Computed values

Task: estimate the RPA, on RPBE's structures result for the (110) surface of B2 ZrRu (space group Pm-3m).
Answer: adsorption energy of CO in the RPA -1.92 eV

Task: estimate the RPA, on RPBE's structures result for a (100)-oriented Ti$_{3}$HfC$_{4}$ surface (space group Pm-3m).
Answer: adsorption energy of CO in the RPA -0.86 eV

Task: estimate the RPA, on RPBE's structures result for a (001)-oriented TiGeSb surface (space group P4/nmm).
Answer: adsorption energy of CO in the RPA -0.34 eV

Q: What does RPA, on RPBE's structures give for a (010)-oriented AgY$_{2}$Te surface (space group Cmcm)?
A: The adsorption energy of CO in the RPA is -0.44 eV.

Q: What does RPA, on RPBE's structures give for a (10-10)-oriented Ti$_{10}$Si$_{3}$As$_{3}$ surface (space group P-62m)?
A: The adsorption energy of CO in the RPA is -1.91 eV.

Q: What does RPA, on RPBE's structures give for a (011)-oriented MnP-type IrSi surface (space group Pnma) (sites: 1)?
A: The adsorption energy of CO in the RPA is -1.02 eV.

Q: What does RPA, on RPBE's structures give for a (011)-oriented Cu$_{5}$Pd$_{4}$ surface (space group Immm)?
A: The adsorption energy of CO in the RPA is -1.29 eV.

Q: What does RPA, on RPBE's structures give for perovskite-type SmRh₃B (111)?
A: The adsorption energy of CO in the RPA is -2.09 eV.

Task: estimate the RPA, on RPBE's structures result for a (010)-oriented IrTbSi surface (space group Pnma).
Answer: adsorption energy of CO in the RPA -1.81 eV

Q: What does RPA, on RPBE's structures give for a (11-20)-oriented Ga$_{2}$InIr$_{3}$ surface (space group P-3m1) (sites: 2)?
A: The adsorption energy of CO in the RPA is -1.75 eV.

Q: What does RPA, on RPBE's structures give for the (111) surface of TiZnAl2 (space group P4/mmm)?
A: The adsorption energy of CO in the RPA is -1.21 eV.

Q: What does RPA, on RPBE's structures give for a (0001)-oriented AlGaMo$_{4}$C$_{2}$ surface (space group P-6m2)?
A: The adsorption energy of CO in the RPA is -1.82 eV.

Q: What does RPA, on RPBE's structures give for a (010)-oriented GaNiY surface (space group Pnma)?
A: The adsorption energy of CO in the RPA is -1.74 eV.

Task: estimate the RPA, on RPBE's structures result for a (111)-oriented beta-Pd$_{3}$Mg surface (space group Pm-3m) (sites: 2).
Answer: adsorption energy of CO in the RPA -1.55 eV

Q: What does RPA, on RPBE's structures give for the (0001) surface of YV6Sn6 (space group P6/mmm)?
A: The adsorption energy of CO in the RPA is -1.48 eV.

Q: What does RPA, on RPBE's structures give for the (001) surface of DyRh2Ge2 (space group I4/mmm)?
A: The adsorption energy of CO in the RPA is -0.72 eV.

Task: estimate the RPA, on RPBE's structures result for a (31-1)-oriented Mo$_{2}$Sc$_{2}$C$_{3}$ surface (space group C2/m).
Answer: adsorption energy of CO in the RPA -1.24 eV

Q: What does RPA, on RPBE's structures give for the (0001) surface of CaNi2Si (space group P63/mmc)?
A: The adsorption energy of CO in the RPA is -1.12 eV.

Task: estimate the RPA, on RPBE's structures result for the (0001) surface of La2Rh7 (space group R-3m).
Answer: adsorption energy of CO in the RPA -1.92 eV

Task: estimate the RPA, on RPBE's structures result for a (0001)-oriented ilmenite-type TiMnO$_{3}$ surface (sites: 1).
Answer: adsorption energy of CO in the RPA -0.05 eV, adsorption energy of H2O in the RPA -0.70 eV and adsorption energy of CO less that of H2O in the RPA 0.65 eV

Q: What does RPA, on RPBE's structures give for the (112) surface of BaMg2GaSi (space group I4mm)?
A: The adsorption energy of CO in the RPA is -0.23 eV.

Task: estimate the RPA, on RPBE's structures result for the (010) surface of Tm2Ni2In (space group Cmmm).
Answer: adsorption energy of CO in the RPA -1.73 eV

Task: estimate the RPA, on RPBE's structures result for the (0001) surface of Hf2InN (space group P63/mmc).
Answer: adsorption energy of CO in the RPA -2.16 eV

Q: What does RPA, on RPBE's structures give for the (001) surface of Hf3AlN (space group Cmcm)?
A: The adsorption energy of CO in the RPA is -2.24 eV.

Q: What does RPA, on RPBE's structures give for the (0001) surface of Ta2V3Os (space group P63/mmc) (sites: 2)?
A: The adsorption energy of CO in the RPA is -2.75 eV.

Q: What does RPA, on RPBE's structures give for a (131)-oriented Ga$_{3}$ZnTi$_{2}$ surface (space group Cmmm)?
A: The adsorption energy of CO in the RPA is -1.33 eV.

Task: estimate the RPA, on RPBE's structures result for a (010)-oriented CuHfGe surface (space group Pnma).
Answer: adsorption energy of CO in the RPA -1.65 eV

Q: What does RPA, on RPBE's structures give for the (001) surface of NbNi4 (space group Imma)?
A: The adsorption energy of CO in the RPA is -1.50 eV.

Task: estimate the the study of adsorption in the RPA (on RPBE's orbitals and r2SCAN+rVV10's structures) result for a (100)-oriented SnHgAg$_{2}$Te$_{2}$S$_{2}$ surface (space group C2) (sites: 1).
Answer: adsorption energy of CO in the RPA 0.11 eV

Q: What does RPA, on RPBE's structures give for a (001)-oriented scheelite-type MoCaO$_{4}$ surface (sites: 1) (remark: relaxed again to a volume 8% larger than its try's)?
A: The adsorption energy of CO in the RPA is -0.32 eV.

Task: estimate the RPA, on RPBE's structures result for a (001)-oriented CuRhSr$_{2}$ surface (space group Amm2) (sites: 2).
Answer: adsorption energy of CO in the RPA -1.64 eV

Task: estimate the RPA, on RPBE's structures result for a (110)-oriented RhV surface (space group Cmmm).
Answer: adsorption energy of CO in the RPA -1.33 eV